amorphous SiO2 slab bearing 4.1 OH per square nanometer of surface, band of the symmetric Si-Cl stretch of Cl bonded to Si (one mode per cell) at the reacting site after the step O-H* + SiCl4 → O-SiCl3* + HCl, 1.5 nm² per periodic cell; r2SCAN+rVV10 (remark: one small patch, and a learned potential made the glass; the product may have lower forms; less sure, as it couples to atoms that were held); share of the assigned vibration in the band 78 %
Ru(0001), with a quarter layer of O in hcp hollows (2×2), band of the bend of CH bonded to two C and Pt (the 2nd highest in wavenumber of 5 such; one mode per cell) at the reacting site after the step Pt(MeCp)Me3 → C9H15Pt* + H* (Pt(MeCp)Me3 dissociates at a C-H bond of the ring's methyl), 1.0 nm² cell; r2SCAN+rVV10 (remark: the product may have lower forms); share of the assigned vibration in the band 58 %